First-principles data

Formula; Symmetry; Method; Remark; Energy of mixing from LaNiO3 and CeNiO3 in the R-3c structure [meV/atom]
CeLaNi2O6; R32; PET-OMat-S (machine-learned potential); doubtful: the cell and its end members may not have kept one structure; 6.765